KFe2N2 (I4/mmm) by DFT-r2SCAN → ρ_calc 3.81 g cm⁻³, cohesive energy per atom 4.04 eV per atom, N(EF) 0.264 per eV per atom